Computed values

the study of doping limits (r²SCAN, against HSE06's band edges) run on huntite-type terbium gallium borate finished: n-type doping limit below the conduction-band bottom = 1.84 eV, p-type doping limit above the valence-band top = 1.30 eV
the study of doping limits (r²SCAN, against HSE06's band edges) run on CdGe₂P₄Zn (space group I4̄, tetragonal) finished: n-type doping limit below the conduction-band bottom = 0.25 eV, p-type doping limit above the valence-band top = 0.13 eV, lower doping limit = 0.13 eV